{"compound": "bare Cu(111) slab", "system": "surface Cu atom (bonded to 9 Cu, and to N of the adsorbate; 0.3 Å above the adsorbate-free surface's top heavy atom; Cu-Cu 2.53 to 2.67 Å, Cu-adsorbate N 2.10 Å; one of 2 alike) beside intact adsorbed W(NtBu)2(NMe2)2, coverage 0.67 per nm²", "method": "PBEsol ΔSCF on r²SCAN+rVV10 geometries", "remark": "its lab check passed, but had no case like this", "Cu 2p3/2 core-level binding energy (CLBE, Fermi-level reference, aligned to one measured peak) [eV]": 932.70, "copper 2p3/2 core-electron binding energy shift (ΔCEBE) from the same level in the substrate [eV]": -0.11}
{"compound": "an extra Br atom in amorphous TaN", "system": "in one cell, at the highest saddle of the easiest endless path, with nearby atoms Ta 2.48, N 2.55, Ta 2.56, Ta 2.68, Ta 2.77, Ta 2.79, Ta 2.79, Ta 3.07 Å away, without zero-point energy", "method": "PBEsol on rescaled r²SCAN geometries", "remark": "not checked against measurements; a cell of the glass isn't fully settled; the settled glass's own saddles weren't calculated, which makes the barrier unsure; a most stable site has a host atom moved to another place, and a lower one may have been missed; for H in metallic glasses such barriers are mostly above the measured ones; a learned potential made the glass", "diffusion energy barrier [eV]": 3.88}
{"compound": "β-Si3N4(0001) with 6.0 OH and 6.0 NH per nm²", "system": "gain peak (mostly the symmetric C-H stretch of CH3 bonded to Si) in the infrared difference spectrum (after less before, reacting groups only, field normal to the surface, 20 cm-1 line width) of the step O-H* + SiMe3(NMe2) → O-SiMe3* + HNMe2, 1.5 nm² cell", "method": "r²SCAN+rVV10", "remark": "such values missed their lab check in r2SCAN+rVV10; the product may have lower forms", "ω_harm [cm-1]": 3007}
{"compound": "the gas-phase dissociative electron attachment e⁻ + W(CO)5(SMe2) → W(CO)5⁻ + Me2S", "method": "ωB97M-V//ωB97X-D3(BJ)", "remark": "not checked against measurements", "reaction threshold energy from thermochemistry at 0 K [eV]": -0.49}
{"compound": "supported Ru cluster (6 atoms) on clean TiO2(110) in the rutile structure", "system": "lowest form found, unreacted with the surface", "method": "HSE06+D3(BJ)//r²SCAN+rVV10", "remark": "the same calculation in r2SCAN+rVV10 missed its lab check; the intact adatom is only metastable; depends on the slab's thickness", "energy gain per atom on clustering of isolated adatoms (positive if clustering is favorable) [eV]": 1.39}
{"compound": "gas-phase dissociative electron attachment e⁻ + NbO(OH)(OiPr)2 → NbO(OiPr)2 + OH⁻", "method": "PBE0-D3(BJ)//ωB97X-D3(BJ)", "remark": "not checked against measurements", "reaction threshold energy from thermochemistry at 0 K [eV]": 3.43}
{"compound": "GaP:S (F-43m, [S] = 1.5×10²¹ cm⁻³, 6.25% of the P sublattice)", "system": "periodic array of neutral dopants, at the undoped r2SCAN lattice, no spin-orbit coupling", "method": "HSE06 on r²SCAN geometries", "remark": "not checked against measurements", "Fermi energy measured from the bottom of the conduction band for rigid filling of the undoped host bands with as many electrons [eV]": 0.336, "D(EF) for rigid bands of the pure host at matched electron density [per eV per cm³]": 8.9e+21}
{"compound": "free-standing HfO2 slab (parent phase: polar orthorhombic Pca21, orientation: (101), cation layers: 8)", "system": "polar axis c, with 1 H2O taken up on each face and 1 × (H⁺ taken off on the positive face and H⁺ added on the negative face) per 36 Å² cell", "method": "HSE06 on r²SCAN+rVV10 geometries", "remark": "not checked against measurements; the bare film is only metastable", "change in total energy per cell when the adsorbate-free film takes up H2O (negative if stabilizing) [eV]": -4.751}
{"compound": "tetragonal PbTiO3", "space_group": "P4mm", "system": "Se on O's site, on the 1b site with 1 Ti neighbours at a mean 1.76 Å", "method": "G₀W₀@r²SCAN + r²SCAN relaxation energies", "remark": "the host's gap is unsure; not converged with the cell's size; not checked against measurements", "transition level ε(+/0) measured from the VBM [eV]": 0.76}
{"compound": "phosphorus-substituted AlN in the layered hexagonal structure held planar, with 4.17% of anion sites occupied by P", "system": "stress-free, Al48P2N46 cell", "method": "r²SCAN+rVV10", "cell volume normalised by the number of cation sites [Å³]": 20.13, "c/a axial ratio": 1.279}
{"compound": "XeF2 on unpassivated GaN(10-10)", "system": "coverage 1.01 per nm², reacted: split into Xe (unbound) and 2 × F (on Ga), 2 Xe-F bonds opened", "method": "RPBE-D3//r²SCAN+rVV10", "remark": "not checked against measurements; other products may be lower", "adsorption energy of the reacted state relative to the gas-phase molecule (negative if exothermic) [eV]": -4.49}
{"compound": "reaction IrF2* + H* → IrF* + HF* on Si-terminated IrSi(011) (axes b < a < c) precovered with 10.2 F per nm²", "system": "1.57 nm² cell", "method": "optB88-vdW//rev-vdW-DF2", "remark": "the same calculation in rev-vdW-DF2 missed its lab check on clean surfaces' barriers; the surface itself rearranges; the layer rearranges into a lower form than its reference; an adsorbed state may be short-lived; the layer has a lower arrangement that the search missed; the search may have missed a lower arrangement of the layer; may include a further rebuilding of the surface", "activation energy relative to the separately adsorbed reactants [eV]": 0.77}
{"compound": "Si-rich a-SiN:H with 13 at.% H (Si52N56H16 model)", "system": "reaction Si-H + H2 → Si-H + H2 of one molecule with one Si-H bond, at one 1.46 Å bond picked as typical, with the attacked Si bonded to 1 H, 2 N and 1 Si, and the leaving H to 1 Si", "method": "r²SCAN+rVV10", "remark": "the glass is a bond-switching model; other bonds change too", "ΔE_ZPE at the TS (vs. free gas + empty glass) [eV]": 0.11}
{"compound": "the reaction cyclo[C(CH3)(NCH3)N(CH3)Si]* → SiN(C(CH3)(NCH3))(CH3)* on Ni(111)", "method": "rev-vdW-DF2", "remark": "not checked against measurements; a bond is so stretched that an adsorbate may be little more than its pieces", "reaction energy relative to isolated adsorbed species, without coadsorbate interactions [eV]": -0.51}
{"compound": "oxygen vacancy near the interface of silicon (001) with SiO2", "system": "1.3 Å into the amorphous SiO2 from interface 1, total charge 0, reaction: Si-Si + HF → Si-F + H-Si", "method": "DFT (r2SCAN)", "remark": "one path at one site in one model; not checked against measurements", "initial-state energy relative to the isolated neutral site and gas-phase HF [eV]": -0.05, "ETS − E(site⁰) − E(HF, gas) [eV]": 1.41, "formation energy of the final state from the neutral site and gas-phase HF [eV]": -1.54}
{"compound": "silicon", "space_group": "Fd-3m", "system": "interstitial Zr at the Frank partial of vacancy type, Burgers vector 1/3⟨111⟩, line along ⟨110⟩, fault plane (111), core structure: 5/7 ring, with every atom fourfold, one defect per 15.4 Å of line", "method": "dielectric-dependent r²SCAN hybrid on r²SCAN geometries", "remark": "the same calculation in r2SCAN missed its lab check", "segregation energy from the bulk (charge state +1) to the dislocation core (charge state 0), Fermi level at mid-gap, sign chosen so that positive means attraction [eV]": 1.81}
{"compound": "the reaction SiH3Cl* → SiH3* + Cl* on Si-terminated PtSi(011) (axes b < a < c) precovered with 15.8 Si per nm²", "system": "1.58 nm² cell", "method": "harmonic transition-state theory on RPBE//rev-vdW-DF2", "remark": "the surface itself rearranges; the layer rearranges into a lower form than its reference; the search may have missed a lower arrangement of the layer", "log10 of the site-normalized backward rate constant in s⁻¹ at unit coverages, 300 °C": -3.1}
{"compound": "amorphous SiO2 slab with an areal density of 4.1 OH per nm²", "system": "etch step (*O)3SiF + HF(g) + HF(g) → (*O)2SiF2 + *OH + HF(g) (HF breaking the Si-O back bond, with a second HF as the proton's relay), at a site where one Si atom starts bonded to F at 1.59, O at 1.60, O at 1.62, O at 1.63 Å, 1.45 nm² cell", "method": "r²SCAN+rVV10", "remark": "not checked against measurements; one patch of a glass that a learned potential made; one site of one small amorphous model; the reference surface relaxed to a lower form; the surface is metastable, as it has a lower form", "total adsorption energy of both molecules before reaction, negative if bound [eV]": -1.22, "energy of the separated products relative to the separated reactants [eV]": -1.14, "overall reaction energy at the most favorable site found, separated reactants to separated products [eV]": -1.65, "reaction energy from the separated reactants to the adsorbed products, before desorption [eV]": -1.61}
{"compound": "amorphous In2O3", "system": "In atom (bonded to 5 O; to 6 O without the defect; 2.14 Å from the defect) at an O vacancy (charge +2; the missing O was bonded to 4 In; nearest metals In at 2.1 Å, In at 2.1 Å, In at 2.6 Å, In at 3.0 Å and In at 3.5 Å)", "method": "DFT (r2SCAN)", "remark": "not checked against measurements; a learned potential made the glass; without the cell's charged background, about 0.2 eV higher per unit of positive charge; with the core hole its sign may differ", "initial-state contribution to the In 1s binding energy shift from the average over In atoms in the defect-free film [eV]": 0.45, "initial-state contribution to the In 1s binding energy shift, referenced to the same atom with no defect present [eV]": 0.16}
{"compound": "elementary step Nb(CH3)3Cl2* → Nb(CH3)2Cl2* + CH3* over the Si termination of NbSi2(10-12) in the presence of preadsorbed chlorine (7.8 atoms/nm²)", "system": "1.53 nm² cell", "method": "RPBE//rev-vdW-DF2", "remark": "the layer has a lower arrangement that the search missed; the surface itself rearranges; DFT didn't follow the whole path; it binds differently on the clean surface", "ΔETS relative to the clean surface (gas-phase reference for both) [eV]": 1.09}
{"compound": "breaking of the Si-N bond by OH⁻(aq) in SiN_x modeled as the cluster SiF3-NHSiH3", "system": "6 further explicit waters, etchant at 1 mol/L, associative path", "method": "ωB97M-V/SMD//B3LYP-D4", "remark": "this method missed its lab check", "free energy of the pre-reaction complex with respect to the isolated reactants at 25 °C [kJ mol⁻¹]": 9.4, "ΔG‡(TS1) vs. separated reactants (Si–O formation + H transfer, 25 °C) [kJ mol⁻¹]": 31.1, "Gibbs free energy of the first intermediate (adduct) relative to the separated reactants at 25 °C [kJ mol⁻¹]": -77.4, "Gibbs free energy of TS2 (Si–O bond formation) relative to the separated reactants at 25 °C [kJ mol⁻¹]": -26.1, "Gibbs free energy of the second intermediate (adduct) relative to the separated reactants at 25 °C [kJ mol⁻¹]": -31.8, "G(TS3, 2 H transfers) − ΣG(isolated reactants) at 25 °C [kJ mol⁻¹]": -14.1}
{"compound": "interstitial O near the interface of Hf0.5Zr0.5O2/SiO2 on Si(001)", "system": "0.6 Å into the Si from interface 1, the upper (001) face of Si against SiO2, bonded to 2 Si at charge 0, bonded to 2 Si at charge -2", "method": "DFT (r2SCAN)", "remark": "one site in one model; a metastable level in HSE06; its rebonding leaves an atom further out short of a bond; not converged with the cell's size; its depth differs with its charge; the same calculation in HSE06 missed its lab check", "Fermi energy relative to the Si VBM at which charge states -1 and -2 are equally stable [eV]": 0.67}
{"compound": "Fe interstitial in a-Al2O3", "system": "charge 0, mean over cells' lowest sites", "method": "HSE06 on r²SCAN geometries", "remark": "not checked against measurements; a learned potential made the glass; an electronic state is unsure", "solution energy relative to a free Fe atom [eV]": -0.30}
{"compound": "bare Pt(111)", "system": "surface Pt atom (bonded to 9 Pt, and to Cl and Mo of the adsorbate; 0.1 Å above the adsorbate-free surface's top heavy atom) beside intact adsorbed MoO2Cl2, coverage 0.94 per nm²", "method": "r²SCAN+rVV10", "remark": "partly dissociated, with a bond stretched by over 18%", "shortest Pt–Pt bond [Å]": 2.74, "longest Pt–Pt bond length [Å]": 2.93, "Pt(surface)-Cl(adsorbate) bond distance [Å]": 2.53, "Pt(surface)-Mo(adsorbate) bond distance [Å]": 3.00}